{"compound": "Al3Ba4Ge5", "space_group": "#187", "method": "r2SCAN meta-GGA", "absorption of a small sphere in water (400 to 700 nm) [μm²/μm³]": 14, "absorption of a small sphere in water (700 to 1350 nm) [μm²/μm³]": 9.3}
{"compound": "Y4GaGe3", "space_group": "Pmm2", "method": "r2SCAN meta-GGA", "nearest neighbours (Ga–Ge) [Å]": 2.61, "nearest neighbours (Ge–Ge) [Å]": 2.68, "nearest neighbours (Y–Ge) [Å]": 2.97}
{"compound": "NiCe2S4", "space_group": "#11", "method": "r2SCAN meta-GGA", "magnetic moment [μB per atom]": 0.2}
{"compound": "Ag5VS4Cl2", "space_group": "Amm2", "method": "r2SCAN meta-GGA", "volume [Å³ per atom]": 22}
{"compound": "W3ZrCs2O12", "space_group": "#5", "method": "r²SCAN shifted to the HSE06 gap", "refractive index at 589 nm (along b)": 2.05, "refractive index at 589 nm (along a)": 2.10, "refractive index at 589 nm (perpendicular to the ab plane)": 2.16}
{"compound": "Sn4In4Ba3", "space_group": "#71", "method": "r2SCAN meta-GGA", "wavelength (dip in reflectance) [nm]": 540, "reflectance (dip in reflectance) [%]": 54}
{"compound": "Sn2V5Ti", "space_group": "#115", "method": "r2SCAN meta-GGA", "interband ε2 (3 eV)": 18, "interband ε2 (5 eV)": 8.3}
{"compound": "Y3RuIn", "space_group": "Fmmm", "method": "r2SCAN meta-GGA", "elastic constant (C11) [GPa]": 145, "elastic constant (C12) [GPa]": 42.1, "elastic constant (C13) [GPa]": 45.5, "elastic constant (C22) [GPa]": 94.2, "elastic constant (C23) [GPa]": 36.5, "elastic constant (C33) [GPa]": 104}
{"compound": "YFe11Si", "space_group": "C2/m", "method": "r2SCAN meta-GGA", "mean Bader basin volume (Y) [Å³]": 14.2, "mean Bader basin volume (Fe) [Å³]": 12.9, "mean Bader basin volume (Si) [Å³]": 14.8}
{"compound": "GaAuPt", "space_group": "#44", "method": "r2SCAN meta-GGA", "mean interband ε2 from 800 to 2500 nm": 43}
{"compound": "Ti3PtSr4O12", "space_group": "#83", "method": "r2SCAN meta-GGA", "electron density of states mass [m_e]": 1.3, "effective density of conduction states at 300 K [per cm³]": 3.6e+19, "distance to the next conduction band [eV]": 0.27, "hole mass [m_e]": 3.1, "hole density of states mass [m_e]": 5.6, "effective density of valence states at 300 K [per cm³]": 3.3e+20}
{"compound": "Mg2NiPt", "space_group": "Cmmm", "method": "r2SCAN meta-GGA", "colour CIELAB (L*)": 83, "colour CIELAB (a*)": -2, "colour CIELAB (b*)": 3, "colour CIELAB (C*)": 4}
{"compound": "K5V3Cl12", "space_group": "P-62m", "method": "r²SCAN+U+rVV10", "spin polarisation of current [%]": 100}
{"compound": "Rh4RuTi5", "space_group": "#123", "method": "r2SCAN meta-GGA", "interband ε2 (3 eV)": 23, "interband ε2 (5 eV)": 13}
{"compound": "CuKCl2F", "space_group": "#140", "method": "r²SCAN+U", "mean spins with what they induce (Cu) [μB]": 1}
{"compound": "Bi4In3Ca", "space_group": "#12", "method": "r²SCAN+rVV10", "unscreened plasma energy of free electrons [eV]": 5.77, "least unscreened plasma energy over polarisations [eV]": 4.21, "lowest plasmon [eV]": 11.96, "plasmonic quality −ε1/ε2 at 633 nm": 0.58, "sunlight absorbed by an opaque piece [%]": 25, "daylight through a 10 nm film [%]": 14}
{"compound": "PtBaGe2Si", "space_group": "#107", "method": "r2SCAN meta-GGA", "states at the Fermi level [per eV per atom]": 0.33}
{"compound": "Zn2PdSr", "space_group": "#166", "method": "r2SCAN meta-GGA", "field gradient Vzz (Sr) [×10²¹ V/m²]": -3.91, "field gradient's asymmetry (Sr)": 0.00, "quadrupole coupling size (Sr) [MHz]": 28.8, "highest NQR line (Sr) [MHz]": 4.80, "field gradient Vzz (Pd) [×10²¹ V/m²]": 5.51, "field gradient's asymmetry (Pd)": 0.00}
{"compound": "PtRuGd2", "space_group": "#123", "method": "r2SCAN meta-GGA", "resistivity times mean free path along worst axis [×10⁻¹⁶ Ω m²]": 37.6, "spin polarisation of current [%]": 27}
{"compound": "C24H38N4NiO4P2S4", "space_group": "#2", "method": "r²SCAN+rVV10", "gap slope with pressure [meV/GPa]": 0.2, "calculated gap slope with log volume [eV]": 0.00, "calculated least direct gap slope with log volume [eV]": -0.02, "hydrostatic bulk modulus [GPa]": 9.5}
{"compound": "ZrPu2Rb3Se6", "space_group": "#12", "method": "r²SCAN+rVV10", "site moments (Pu) [μB]": 5.01, "site moments (Zr) [μB]": 0.26}
{"compound": "In5Se", "space_group": "#12", "method": "r2SCAN meta-GGA", "shear modulus [GPa]": 13.2, "Young's modulus [GPa]": 35.0, "Poisson ratio": 0.32, "density [g/cm³]": 6.54, "hydrostatic bulk modulus [GPa]": 32.5, "universal anisotropy index": 5.2}
{"compound": "VGdB4", "space_group": "#55", "method": "r2SCAN meta-GGA", "log moment slope with log volume": 0.13, "hydrostatic bulk modulus [GPa]": 206}
{"compound": "Hf4C2BiP", "space_group": "#187", "method": "r2SCAN meta-GGA", "resistivity times mean free path along worst axis [×10⁻¹⁶ Ω m²]": 70.2}